Crystal, Space group, Case, lab value, Theory, Result
K7LaRhTa7O24, R3m, -, -, r2SCAN, bulk modulus K 190 GPa
monoclinic InTaO₄, -, -, -, "HSE06 with spin-orbit coupling where it matters, over all directions", electron effective mass m* 1.08 m_e
Ba4Sc3TcO12, R-3m, -, -, "r2SCAN (on a learned potential's structures, which DFT didn't relax again where its forces were small, with any size correction from that potential's own relaxations)", hydrogen interstitial migration energy for three-dimensional diffusion 1.24 eV
Nb-Mn-Co compound NbMnCo₂, Fm3̄m, -, -, r2SCAN, average energy of a set of vacancies 2.11 eV
Li₂CaMgAl₂N₄, P2₁, -, -, r2SCAN, cell volume per atom 10.7 Å³ per atom
Ba2CoSbO6, Amm2, -, -, r2SCAN+U, cell volume per atom 13.8 Å³ per atom
yttrium aluminum telluride YAlTe₃, Cmc2₁, -, -, r2SCAN+rVV10, shear modulus of elasticity 13 GPa; Young's modulus 33 GPa
Nb2Ge, Pnnm, -, "Nb2Ge (phase not stated): band gap = 0 eV (a metal, no gap)", r2SCAN, calculated band-gap energy 0.00 eV
zinc tungsten nitride ZnWN₂, P6₃mc, -, -, r2SCANh, magnetic moment per atom 0.00 μB per atom
NaTi₃Ru₂IrAlBi, I4̄m2, -, -, PBEsol, mass density 8.31 g cm⁻³; energy relative to competing phases 60 meV/atom; total density of states (TDOS) at EF 0.50 per eV per atom
barium chromium nitride Ba₃CrN₃, P6₃/m, -, -, r2SCAN, mass density 5.12 g cm⁻³; energy relative to competing phases -44 meV/atom; E_coh per atom 4.36 eV/atom
Ga2Al4O9, P3c1, neutral O vacancy, -, HSE06, vacancy-induced change in total magnetic moment 0.00 Bohr magnetons